Pb2CdSn2S5 (R-3m) by HSE06 -> calculated VBM–CBM gap 0.64 eV
AuCuSn (I4/mmm) by PBEsol -> mass per unit volume 11.84 g cm⁻³, average nearest-neighbour interatomic distance 2.667 Å, a 4.079 Å, lattice parameter c 12.79 Å, mean distance between the gold site and the 9 closest atoms 2.764 Å
LaRuCo2 (C2/m) by r²SCAN+rVV10 -> atomic volume 18.7 A^3/atom
CoCuAl (I4mm), ε_[110] = -3.6%, uniaxial by r2SCAN -> average transverse strain 1.312 %
Mo2TiTe6 (C2/m) by rev-vdW-DF2 -> atomic volume 26.9 A^3/atom
Ag3VS3Se (R3m) by HSE06 (remark: without LO-TO splitting) -> ω_max(Γ) 415 cm^-1
spinel cadmium indate (Fd-3m), ε_biax = +2.4% in the (111) plane, all other strains zero by SOGGA11 -> total energy per atom referenced to zero strain 11.89 meV/atom, average of the two in-plane principal stresses (tension taken as positive) 5.751 GPa
TiPt2S3Se3 (Cm), using the HfPt2S3Se3 cell parameters by HSE06+D3(BJ) -> calculated direct band gap 1.070 eV